W-Pd compound WPd₁₂ (No. 204), (110) face by r2SCAN => surface energy per unit area 1.61 J m⁻²
neodymium yttrium aluminum oxide Nd₃YAl₄O₁₂ (No. 167) by HSE06 (remark: 4f levels left out) => theoretical band gap 6.11 eV